PBEsol predicts that F₆NaTlZn₂ (Pmm2) (at 2.5 GPa) has an electron band mass of 0.60 m_e.
PBE gives HfO₆Pb₂Ti (Pmm2) (+1.6% biaxial strain in the (001) plane) (remark: doubtful) an electron band mass of 1.21 m_e.
r2SCAN predicts that HfO₅W (I4mm) has an electron band mass of 0.48 m_e.
PBEsol gives an isolated sheet of GaInS₂ (+1% biaxial strain in its plane) an electron band mass of 0.21 m_e.
PBEsol predicts that O₅Sc₂Zr (Cmc2₁) has an electron band mass of 1.60 m_e.
PBE predicts that BaHfO₆PbZr (Pmm2) has an electron band mass of 0.59 m_e.
PBEsol predicts that In₂Se₂Te₂Zn (C2) has an electron band mass of 0.09 m_e.
PBEsol gives O₆Si₂Sn (C2) (-0.8% biaxial strain in the (001) plane) an electron band mass of 0.56 m_e.
PBE predicts that O₆PbSrZr₂ (Amm2) (on the lattice of BaSrZr2O6) (remark: doubtful) has an electron band mass of 0.91 m_e.
r2SCAN gives an isolated sheet of FGeH₆P an electron band mass of 0.52 m_e.
vdW-DF-cx predicts that Bi₂GeI₂Sb₂ (R3̄m) (remark: doubtful: the gap is so narrow that the bands may be inverted) has an electron band mass of 0.06 m_e.
PBEsol predicts that O₈Si₃Zr (Immm) has an electron band mass of 0.89 m_e.